Calculated properties

Calculations on wurtzite magnesium oxide with PET-OMat-S (machine-learned potential) yield a bulk modulus of 111 GPa. In the lab, MgO (Fm-3m) shows a bulk modulus of 160.3 GPa (ground-state structure, not zinc-blende). With DFT-LDA, we obtain for Sn₂HfS₂Se₄ (space group P3m1) (remark: doubtful: it includes the strain energy of another functional's geometry) a formation energy per atom of -0.75 eV/atom. Calculations on CeOS (space group F4̄3m) with DFT (PBEsol) yield a volume per atom of 18.1 A^3/atom. Calculations on B₃N₂P (space group Imm2) with DFT (PBE) (remark: doubtful) yield a directional harmonic mean hole mass ⟨1/mh*⟩⁻¹ of 0.361 m₀. With PET-OMat-S (machine-learned potential), we obtain for V2SSe3 (space group P3m1) (remark: doubtful: it includes the strain energy of another functional's geometry) a formation energy per atom of -0.72 eV/atom. Calculations on AlFe₂Mo (space group Fm3̄m) with SevenNet-0 (machine-learned potential) (remark: not the ground state; without LO-TO splitting) yield a highest-frequency Γ mode without LO–TO splitting of 314 cm⁻¹. With DFT (PBE), we obtain for WCaSr₂O₆ (space group Fm3̄m) (remark: doubtful: it includes the strain energy of another functional's geometry) a formation energy per atom of -2.78 eV/atom. Calculations on bismuth niobate (BiNbO₄) (space group P4̄m2) with MACE-MPA-0 (machine-learned potential) yield a frequency of the lowest Γ-point optical mode (negative values denote imaginary frequencies) of -148.6 cm⁻¹. Calculations on matlockite-type SrFBr (space group P4/nmm) (-3% uniaxial strain along [110]) with DFT (PBE) yield an a-axis length of 4.177 Å, a density of 4.525 g/cm³, an average nearest-neighbour interatomic distance of 2.747 Å, a shortest bond length from F to its first coordination sphere of 2.523 Å and a distance from F to its farthest first-shell neighbor of 2.523 Å. When unstrained SrFBr (PbFCl type, P4/nmm) is measured, a = 4.218, c = 7.337 Å. Calculations on Sn₃Si₇C₂ (space group P3m1) (at 4 GPa) with DFT (PBEsol) yield a density of states within about 0.4 eV of the Fermi energy of 0.234 states/eV per atom. With HSE06@PBE, we obtain for Ge3Sn2SiN8 (space group Pm) (+3% uniaxial strain along [100]) a calculated VBM–CBM gap of 2.66 eV. With DFT (r2SCAN), we obtain for NbTaTiN₃ (space group P3m1) (at 20 GPa) a density of states within about 0.2 eV of the Fermi energy of 0.370 states/eV per atom. With DFT (PBE), we obtain for NiPd₂Sb (space group Pmma) an a-axis length of 9.035 Å, a unit-cell edge length b of 5.743 Å and a c of 4.782 Å. Calculations on RbN2 (space group I4/mmm) with PBEsol+D3(BJ) yield a density of states within about 0.2 eV of the Fermi energy of 0.598 states/eV per atom and a mean magnitude of the group velocity on the Fermi surface of 3.621 10⁵ m/s. With MACE-MPA-0 (machine-learned potential), we obtain for Ba2ScTaO6 (space group Pmm2) a frequency of the lowest Γ-point optical mode (negative values denote imaginary frequencies) of -91.12 cm⁻¹. Calculations on RuAl2 (space group I4/mmm) (at 10 GPa) with DFT (PBE) yield a volume per atom of 13.3 A^3/atom.